Calculated properties

Calculations on Sm₃InS₆ (space group Pnnm) with r2SCAN yield a density of 5.60 g/cm³ and an energy above competing phases of 20 meV/atom. With r2SCAN+rVV10, we obtain for BiZnO₂Cl (space group P2₁/m) a density of 6.41 g/cm³ and a cohesive energy of 3.74 eV/atom. With r2SCAN, we obtain for Ni₂PdPt₂ (space group R3̄m) a density of 14.82 g/cm³, a cohesive energy of 5.02 eV/atom and a states at Fermi level of 0.422 per eV per atom. With r2SCAN, we obtain for LaCo (space group R3̄m) a density of 6.38 g/cm³, a cohesive energy of 4.35 eV/atom and a states at Fermi level of 0.698 per eV per atom. Calculations on SrCa3Y2Hf8Zn3Te6 (space group I4/mmm) with PBEsol yield a density of 7.96 g/cm³, an energy above competing phases of 34 meV/atom and a states at Fermi level of 0.56 per eV per atom. Calculations on Ti5Ta2N8 (space group P-1) with PBEsol yield a density of 7.86 g/cm³, an energy above competing phases of 24 meV/atom and a states at Fermi level of 0.29 per eV per atom. With r2SCAN, we obtain for LaPrF₆ (space group P321) a density of 6.08 g/cm³ and an energy above competing phases of 1 meV/atom. Calculations on Na₄PtO₅ (space group I4/m) with r2SCAN yield a density of 5.09 g/cm³, an energy above competing phases of 98 meV/atom, a cohesive energy of 3.60 eV/atom and a states at Fermi level of 0.36 per eV per atom.